| Compound | Symmetry | Functional | Remark | Result |
|---|---|---|---|---|
| MnCoRu6 | Pmm2 | r2SCAN | - | volume 13.3 Å³/atom |
| BaSr2Cu3O6 | P6/mmm | r2SCAN+U | the magnetic order is undecided | largest atomic moment 0.55 μB; magnetisation 0.00 T; lead of parallel spins over the best other order -102 meV per magnetic atom |